Within HSE06 on r²SCAN geometries, an O atom (bonded to 2 In and 1 Ga; 1.58 Å from the defect) at interstitial H (charge +1; as a hydroxyl; nearest metals Ga at 2.3 Å, In at 2.4 Å, Ga at 2.5 Å, Ga at 2.8 Å and In at 3.0 Å) in amorphous In-Ga-Zn-O (In:Ga:Zn = 2:1:1) (remark: such values missed their lab check; a learned potential made the glass) is found to have a quadrupole coupling C_Q of ¹⁷O of -3.97 MHz.
The reaction [C2H5O]* + HfCl4 → Cl* + [C2H5O]HfCl3 at a full inhibitor layer of ethanol (bound by EtOH + OH* → C2H5O* + H2O; 5.9 per nm²) on amorphous HfO$_{2}$ with 6.7×10¹⁴ OH/cm² (1.19 nm² surface unit cell, gas-phase pressure of 10 Pa) was studied in transition-state theory on ωB97M-V//r²SCAN+rVV10 (remark: not checked against measurements; from a constrained structure, not a true saddle; in the adsorbed product the ligand only bridges to the surface; one patch of a glass that a learned potential made; the top may be a constrained point on the way into the layer; with estimated vibrations), where its log10 of the reverse rate constant in s⁻¹ (250 °C) equals -0.1.
Tetrakis(dimethylamido)titanium adsorbed on clean Cu(111) (0.88 nm² surface unit cell, gas-phase pressure of 10 Pa) was studied in transition-state theory on rev-vdW-DF2//r²SCAN+rVV10 (remark: this method missed its lab check on desorption; crowded by its periodic images), where its log10 of the equilibrium fractional coverage by the intact molecule, ignoring reactions (250 °C) equals -8.9.
The reaction GeH3* → GeH* + H2(g) (elimination from an adsorbed fragment; the group's H leaves with one of its own H atoms) at two bonded surface atoms (Ge-GeH3 and Ge-H) on otherwise hydrogen-covered silicon (110) surface (slab model with a 1.25 nm² lateral cell) was studied in HSE06-D3(BJ)//r²SCAN+rVV10 (remark: not checked against measurements; the surface rearranged as it relaxed), where its reaction energy (to the separated products) equals 1.56 eV, its reaction energy (to the adsorbed products, before desorption) equals 1.40 eV and its desorption energy of the gaseous product equals 0.16 eV.
Within DFT-r2SCAN, a free-standing 1.17 nm thick (010) film of NiSi (Pnma) (7 atomic layers, with 3.5 H atoms/nm² adsorbed in an ordered layer on the top face) is found to have a density of states at the Fermi level (per atom of the conductor) of 0.306 states/(eV atom).
Within r²SCAN ΔSCF on r²SCAN+rVV10 geometries, a Cl atom (bonded to Si of the surface) of reacted HfCl4 (split into Cl3FHf (with F from the slab, on F) and Cl (on Si)) on Si(100)-(2×1) with two F atoms per dimer, one at each end (coverage 0.85 × 10¹⁴ cm⁻²) (remark: not checked against measurements; other products may be lower) is found to have a core-level Cl 2p3/2 binding-energy shift (relative to Cl bonded to Hf in gaseous HfCl4) of -1.08 eV, an initial-state part of the Cl 2p3/2 shift (relative to Cl bonded to Hf in gaseous HfCl4) of 0.69 eV and a final-state (screening) part of the Cl 2p3/2 shift (relative to Cl bonded to Hf in gaseous HfCl4) of -1.77 eV.
an O vacancy near the interface of Si4O5N2 on Si(001) (4.8 Å into the amorphous Si4O5N2 from interface 2, at a site bonded to 2 Si, Fermi level at the VBM of Si, against O2 molecules) was studied in DFT-HSE06 (remark: one site in one model; probably a metastable form; not converged with the cell's size; not checked against measurements), where its formation energy (charge +2) equals 6.08 eV.
Within rev-vdW-DF2, ring-C6 adsorbed on Si-terminated NiSi2(111) (ring-C6: a ring of bare carbon atoms) (remark: the surface itself rearranges) is found to have a net Bader charge on the adsorbate of -2.78 e, a work function change on adsorption (one adsorbate per 1.15 nm²) of 0.24 eV and a highest harmonic wavenumber of the adsorbate of 1769 cm-1.